Task: estimate the HSE06 result for W_i in zinc-blende Si0.5Ge0.5 (atomically ordered alloy, global-minimum geometry for each charge state q) (remark: not checked against measurements).
Answer: minimum eigenvalue of the elastic dipole tensor P(q = +1), electron chemical potential at the VBM (positive for a defect that expands the host) 3.4 eV, middle of the three eigenvalues of the elastic dipole P, charge state q = +1, Fermi level pinned at the VBM, P > 0 for expansion 3.4 eV and maximum eigenvalue of the elastic dipole tensor Pij for q = +1 and EF = E_VBM (positive = expansive) 4.0 eV